formula & symmetry & theory & v$_{t}$ (polycrystal) [km s⁻¹] & elastic Debye temperature θ$_{D}$ [K] \\
\hline
Ca2Sr6NiPd & Amm2 & MACE-MPA-0 (machine-learned potential) & 1.881 & 176.8 \\